| crystal | symmetry | case | theory | remark | result |
|---|---|---|---|---|---|
| CsK2InCl6 | R-3 | - | HSE06 | - | highest zone-center phonon frequency of the computed cell 268.0 1/cm; E_mix (ref. K₃InCl₆ and Cs₃InCl₆, both R-3) 10.51 meV/atom |
| 2H-WS₂ | P6₃/mmc | under +2.25% shear between [11-20] and [0001] | GFN1-xTB (tight binding) | doubtful: it relaxed to a cell whose proportions differ from the given one's by over 8% | energy relative to the unstrained structure 0.329 meV/atom; shear stress 0.265 GPa |
| Ti2ZrMoC4 | Pmmm | - | PET-OMat-S (machine-learned potential) | - | Hill shear modulus 165.7 GPa; modulus of elasticity (Hill average) 410.2 GPa; ν_VRH 0.238; longitudinal acoustic velocity (polycrystalline average) 8.751 km/s; shear sound speed (polycrystalline) 5.131 km/s; Debye characteristic temperature from elastic data 763.4 K |
| Zn4Cu | I4/mmm | - | HSE06 | - | V/N 14.2 Å3/atom |